We ran PET-OMat-S (machine-learned potential) on Ba4Cu4Co2O4Se3S [Amm2] (remark: doubtful: it relaxed to a cell whose proportions differ from the given one's by over 8%) and found that its volume is 18.6 Å³ per atom. We ran PBEsol on intermetallic La2PdNiCu [P21/m] and found that its shortest distance between two atoms is 2.537 Å. When the (101) surface plane of barium zinc titanium selenide BaZnTiSe4 [P4/nbm] (9.6 Å thin film) is calculated with LDA, the electron affinity is 3.90 eV. We ran r²SCAN on a neutral V vacancy in Ta5VC3 [P3m1] (36-atom cell) and found that its mean outward shift of the defect site's first shell of neighbours is 0.081 Å and its largest shift of a host atom is 0.105 Å. When a (11-20)-oriented intermetallic Sc4PtAu2Zn surface [R-3m] (4.7 Å thin film) is calculated with PBEsol, the work function is 3.68 eV. When a neutral tantalum vacancy (site 2 of 2) in ordered TaWS0.5Se3.5 [P3m1] (48-site supercell, all Δμ = 0 relative to the elemental phases) is calculated with optB88-vdW (remark: doubtful: it includes the strain energy of another functional's geometry), the defect formation energy is 3.42 eV. When a two-dimensional (2D) nanosheet of zirconium niobium telluride Zr2NbTe6 [C2/m] (2-layer) is calculated with HSE06+D3(BJ), the work function is 4.81 eV. We ran HSE06 on mercury substituting for indium (site 1 of 2) in palladium indium arsenide Pd3InAs [P1] (1 out of 6) (remark: doubtful: it includes the strain energy of another functional's geometry) and found that its substitution energy is 0.91 eV.